First-principles data

Rb2InGaTe4 (I-42m) / HSE06 / theoretical Eg: 1.68 eV